Hf2TiSiO8 in Cmm2 was studied in hybrid DFT (HSE06), where its calculated smallest valence-to-conduction band gap at the same k-point equals 3.744 eV.